Simulation summary

Calculations on Rb4CuAu3O8 [Cm] with HSE06 hybrid DFT yield a formation energy of -0.80 eV per atom.
With DFT-LDA, we obtain for Ga substituting for Al (13-fold site) in Mn3Al10 [P63/mmc] (1 in 20) (remark: doubtful: it includes the strain energy of another functional's geometry) a substitutional energy of 0.26 eV.
With HSE06 hybrid DFT, we obtain for the (11-20) surface of LaAuAs [P3m1] (8.8 Å film) (remark: doubtful: it includes the strain energy of another functional's geometry) an E_surf of 0.84 J m-2.
With DFT-LDA, we obtain for the (111) surface of Sr2RuH6 [Fm-3m] (13.0 Å film) a theoretical direct band gap of 2.210 eV.
Calculations on Ca6Pd2Ge [P31m] with r2SCAN meta-GGA yield a lattice constant a of 7.817 Å and a c-axis length of 4.686 Å.
With r2SCAN meta-GGA, we obtain for a Sb substitutional on Ru (SbRu) in Ba3ZrRu2O9 [P6_3/mmc] (1 in 4) a lattice constant a of 5.828 Å, a c-axis length of 14.44 Å, a ⟨dNN⟩ (dopant site, 6-fold coordination) of 1.993 Å and a volume change per atom of 2.060 %.
With DFT-LDA, we obtain for a (010)-oriented FeN2 surface [Pnnm] (9.1 Å film) a magnetic moment of 0.24 μB per atom.
With MACE-MPA-0 (machine-learned potential), we obtain for ordered YNiAl1.5Ga0.5 [Cm] a transverse acoustic velocity vT in polycrystalline form of 3.112 km/s and a Debye temperature (elastic) of 394.3 K.
Calculations on an Al substitutional on Si (AlSi) in Ni7Si [Fm-3m] (1 in 4) with GGA-PBEsol (remark: doubtful: the average over energy may be far from the value at the Fermi level itself, and can even change the other way) yield a spin polarization near EF of -34.18 %.
With DFT-LDA, we obtain for Ti3Mo2Al [P4/mmm] a density of states N(E) averaged over approximately EF ± 0.2 eV of 1.018 states/eV per atom.
Calculations on a neutral vacant Cu site (VCu) in CaCu2Ga3 [P6/mmm] (36-atom cell, from the pure elements) with r2SCAN meta-GGA yield an E_form of 0.48 eV.
Calculations on the (10-10) surface of BaRh2In [P63/mmc] (4.0 Å film) with optB88-vdW yield a vacuum work function of 2.26 eV.
With HSE06 hybrid DFT, we obtain for Cd5OS4 [I-4m2] a theoretical widest band gap in the vicinity of the Fermi level of 1.708 eV and a theoretical energy separation between the highest filled and lowest empty states of 1.708 eV.
Calculations on W substituting for Ti (site 1 of 2) in D024 TiPt3 [P63/mmc] (1 in 8) with GGA-PBEsol yield a density of states N(E) averaged over approximately EF ± 0.4 eV of 0.621 states/eV per atom.
Calculations on the (110) surface of Hf5CN4 [C2/m] (12.1 Å film) with GGA-PBEsol yield a density of states N(E) averaged over approximately EF ± 0.2 eV of 0.305 states/eV per atom.
Calculations on ordered ZnSe0.75Te0.25 [Amm2] with DD-RSH-CAM yield a theoretical widest band gap in the vicinity of the Fermi level of 2.213 eV and a theoretical energy separation between the highest filled and lowest empty states of 2.213 eV.
Calculations on an Au substitutional on Ni (AuNi) in RhNiP [P4/nmm] (1 in 8) with r2SCAN meta-GGA yield a substitutional energy of 3.04 eV.
With SCAN+rVV10, we obtain for a Ge substitutional on Sb (GeSb) in ordered In0.5Al0.5P0.5Sb0.5 [Pmc2_1] (1 in 8) (remark: doubtful: it includes the strain energy of another functional's geometry) a substitutional energy of 0.38 eV.
Calculations on a Cd substitutional on Sn (CdSn) in La2Sn2O7 pyrochlore (1 in 8) with PBEsol+D3(BJ) (remark: doubtful: it includes the strain energy of another functional's geometry) yield a substitutional energy of 5.77 eV.
Calculations on TaNb5 [F-43m] with HSE06 hybrid DFT yield a vL (polycrystal) of 5.199 km/s, a transverse acoustic velocity vT in polycrystalline form of 2.333 km/s and a Debye temperature (elastic) of 296.5 K.
Calculations on an As substitutional on O (AsO) (site 3 of 3) in ZrSi2O6 [C2/c] (1 in 24) with r2SCAN meta-GGA yield a net magnetic moment of the simulation cell (spin only) of 1 μB and a max. atomic spin moment ms of 0.389 μB.
With r2SCAN+D3(BJ), we obtain for an I substitutional on S (IS) (site 1 of 7) in ordered Hf0.75Zr0.25S1.75Se0.25 [P3m1] (1 in 28) a theoretical widest band gap in the vicinity of the Fermi level of 0.544 eV and a theoretical energy separation between the highest filled and lowest empty states of 0.000 eV.
With r2SCAN meta-GGA, we obtain for a Zn substitutional on In (ZnIn) (next to 3 As and 1 P) in ordered In0.4Ga0.6P0.4As0.6 [Cm] (1 in 6) a lattice constant a of 6.989 Å, a lattice constant b of 4.039 Å, a c-axis length of 16.79 Å, a ⟨dNN⟩ (dopant site, 4-fold coordination) of 2.399 Å and a volume change per atom of -1.970 %.
Calculations on a (100)-oriented ordered InP0.5As0.5 surface [Pmn2_1] (8.5 Å film) with r2SCAN meta-GGA yield an E_vac − E_CBM of 3.90 eV.